Simulation summary

Calculations on Ca2GaNbO6 (#146) with at 0 K, r2SCAN yield a largest clamped Pockels coefficient r of 6.45 pm/V, a clamped n³r in the best direction of 60.5 pm/V and a largest clamped n³r over the permittivity along the field of 0.65 pm/V.

Calculations on CaLa3ON3 (#160) with at 0 K, r2SCAN+rVV10 yield a largest clamped Pockels coefficient r of 18.21 pm/V, a clamped n³r in the best direction of 329.8 pm/V and a largest clamped n³r over the permittivity along the field of 6.53 pm/V.

With at 0 K, the Pockels tensor, we obtain for Y2Ti3O9 (P-3c1) a largest clamped Pockels coefficient r of 0.00 pm/V, a largest clamped n³r over the permittivity along the field of 0.00 pm/V and a clamped n³r in the best direction of 0.0 pm/V.

With at 0 K, r2SCAN+rVV10, we obtain for NaLaGeSe4 (#40) a largest clamped Pockels coefficient r of 6.79 pm/V, a clamped n³r in the best direction of 112.1 pm/V and a largest clamped n³r over the permittivity along the field of 8.83 pm/V.

Calculations on ordered Mg0.25Hg0.5Zn0.25S (#121) with at 0 K, r2SCAN yield a largest clamped Pockels coefficient r of 9.77 pm/V, a largest clamped n³r of 153.8 pm/V and a clamped n³r over the permittivity along the field in the best direction of 10.64 pm/V.

With at 0 K, r2SCAN, we obtain for SrB2S4 (#9) a largest clamped Pockels coefficient r of 5.11 pm/V, a clamped n³r in the best direction of 49.4 pm/V and a largest clamped n³r over the permittivity along the field of 4.88 pm/V.

With at 0 K, r2SCAN, we obtain for Sr(OCN)2 (#43) a largest clamped Pockels coefficient r of 1.52 pm/V, a clamped n³r in the best direction of 6.0 pm/V and a largest clamped n³r over the permittivity along the field of 1.09 pm/V.

With at 0 K, r2SCAN, we obtain for lithium zinc phosphide (#186) a largest clamped Pockels coefficient r of 3.80 pm/V, a largest clamped n³r of 113.5 pm/V and a clamped n³r over the permittivity along the field in the best direction of 4.89 pm/V.

Calculations on Ba4Ti3SnO12 (#8) with at 0 K, r2SCAN+rVV10 yield a largest clamped Pockels coefficient r of 90.50 pm/V, a clamped n³r in the best direction of 1091.8 pm/V and a largest clamped n³r over the permittivity along the field of 8.06 pm/V.

Calculations on Cs6Tl4Ca5Cl20 (Imm2) with at 0 K, r2SCAN+rVV10 yield a largest clamped Pockels coefficient r of 7.16 pm/V, a largest clamped n³r of 35.5 pm/V and a clamped n³r over the permittivity along the field in the best direction of 3.66 pm/V.

Calculations on Ag3AsI6 (#146) with at 0 K, r2SCAN+rVV10 yield a largest clamped Pockels coefficient r of 17.18 pm/V, a largest clamped n³r of 269.5 pm/V and a clamped n³r over the permittivity along the field in the best direction of 25.06 pm/V.

Calculations on AgAlSiTe4 (#82) with at 0 K, r2SCAN yield a largest clamped Pockels coefficient r of 5.93 pm/V, a clamped n³r in the best direction of 128.5 pm/V and a largest clamped n³r over the permittivity along the field of 13.34 pm/V.